DFT results

r2SCAN+rVV10 with HSE06 band edges predicts that interstitial Cl (Cl(i)) in rock-salt PbSe (remark: a lower state may be missing; this method missed its lab check) has a lowest stable charge state q of -1 e. DD-RSH-CAM predicts that P replacing Zn (P(Zn)) in zinc-blende SZn (remark: a charge may not be stable) has a lowest stable charge state q of -3 e. r2SCAN+rVV10 with HSE06 band edges gives interstitial Ru (Ru(i)) in ordered Mg0.5Zn0.5Se (P-4m2, no. 115) (an ordered alloy) (remark: a lower state may be missing; a charge may not be stable) a lowest stable charge state q of -1 e. r2SCAN with HSE06 band edges predicts that interstitial W (W(i)) in rhombohedral AlLaO3 (remark: a lower state may be missing; a further charge may be stable) has a lowest stable charge state q of -1 e. DFT-HSE06 gives Ta replacing Sc (Ta(Sc)) in cubic O3Sc2 (Ia-3, no. 206) (on the 24d site with 6 O neighbours at a mean 2.12 Å) (remark: a charge may not be stable) a lowest stable charge state q of -2 e. DFT-HSE06 predicts that Li replacing Al (Li(Al)) in ordered In0.25Al0.75P (P-43m, no. 215) (an ordered alloy) has a lowest stable charge state q of -2 e. DFT-HSE06 gives P on Ga's site in GaAl7N8 (Cm) (an ordered alloy) a lowest stable charge state q of -2 e. r2SCAN+rVV10 with HSE06 band edges gives Co replacing Mg (Co(Mg)) in ordered Mg0.75Cd0.25Te (P-43m, no. 215) (an ordered alloy) (remark: a further charge may be stable; this method missed its lab check) a lowest stable charge state q of -1 e. DD-RSH-CAM gives W replacing Al (W(Al)) in normal spinel Al2MgO4 (remark: a charge may not be stable) a lowest stable charge state q of -2 e. r2SCAN with HSE06 band edges predicts that K on Ti's site in rhombohedral BaTiO3 (R3m) (remark: a further charge may be stable) has a lowest stable charge state q of -3 e. r2SCAN with HSE06 band edges gives interstitial W (W(i)) in ordered Hf0.5Zr0.5O2 (P-1, no. 2) (an ordered alloy) (remark: a lower state may be missing) a lowest stable charge state q of -2 e. DD-RSH-CAM gives interstitial Pt (Pt(i)) in ferroelectric LiNbO3 (remark: a lower state may be missing; a further charge may be stable; this method missed its lab check) a lowest stable charge state q of -2 e. DD-RSH-CAM gives Cr on Y's site in YAG (Y3Al5O12) (Ia-3d) (remark: a charge may not be stable; the carriers may be the host's own; this method missed its lab check) a lowest stable charge state q of -3 e. r2SCAN with HSE06 band edges predicts that Er on Be's site in wurtzite BeO (P63mc) (remark: this method missed its lab check) has a lowest stable charge state q of -3 e. r2SCAN with HSE06 band edges predicts that Bi on Al's site in Al8SbAs7 (F-43m) (an ordered alloy, on the 16e site with 4 As neighbours at a mean 2.48 Å) has a lowest stable charge state q of 0.00 e. DFT-HSE06 gives Pb replacing Zn (Pb(Zn)) in ZnTe (zinc telluride) (remark: a further charge may be stable) a lowest stable charge state q of 0.00 e.